Computed values

| Formula | System | Method | Hole conductivity effective mass (directional harmonic mean) [m_0] |
|---|---|---|---|
| Cs2AgBiBr6 double perovskite | -2.25% strain applied along the [111] axis | GLLB-SC | 0.395 |
| NbReS4 | isolated sheet, biaxially strained in plane by +4.8% | r²SCAN | 1.112 |